DFT results

gaseous PFBr, name: bromofluorophosphorus by binary-encounter-Bethe (BEB) theory on Hartree-Fock orbitals with an ωB97M-V threshold (remark: not checked against measurements) => maximum total electron-impact ionization cross section 7.78 Å², electron energy at which the ionization cross section peaks 70 eV